{"compound": "ZnAl2S4", "space_group": "Pmm2", "system": "P on S's site", "method": "the study of a defect (r2SCAN, against HSE06's band edges, with one trapped carrier's self-interaction removed)", "defect formation energy at mid-gap under the most favorable growth conditions [eV]": 0.06}
{"compound": "IrLaSi3", "space_group": "I4mm", "system": "interstitial H atom (H(i))", "method": "r2SCAN", "binding energy of a single interstitial H atom [eV]": -0.48, "change in cell volume induced by one extra hydrogen atom [Å^3]": 4.2, "difference in total cell magnetic moment (with minus without one interstitial H atom) [μB]": 0.00}
{"compound": "RaPaF7", "space_group": "P21/m", "method": "r2SCAN", "calculated band-gap energy [eV]": 5.02}
{"compound": "InTe2", "space_group": "R-3m", "method": "r2SCAN+rVV10", "volumetric mass density [g cm⁻³]": 5.68, "energy above the lowest-energy combination of other phases [meV/atom]": 199, "cohesive energy [eV per atom]": 2.70, "DOS at E_F [per eV per atom]": 0.36}
{"compound": "LaLuSe3", "space_group": "Cmcm", "method": "r2SCAN", "net magnetic moment μ [μB per atom]": 0.00}
{"compound": "CaGa2LaRu2", "space_group": "P4mm", "system": "(0 0 1)-oriented surface", "method": "RPBE", "remark": "on the La side of (001), nearest to Ga", "DFT-RPBE N2 dissociation barrier starting from the gas-phase molecule [eV]": 1.85, "dissociation barrier of adsorbed N2 (RPBE) [eV]": 1.99, "RPBE transition-state energy for N2 dissociation [eV]": 1.85, "RPBE dissociative adsorption energy of N2 (adjacent fragments) [eV]": 0.27}
{"compound": "Si: silicon with 1 C, 1 P and 1 H added, and 1 Si removed, in charge state +2, structure d30de3", "method": "PBEsol", "energy change from the start [eV]": 0.08}
{"compound": "NaScHfO4", "space_group": "Pnma", "method": "r2SCAN", "high-frequency dielectric constant ε_∞ (r2SCAN)": 3.83}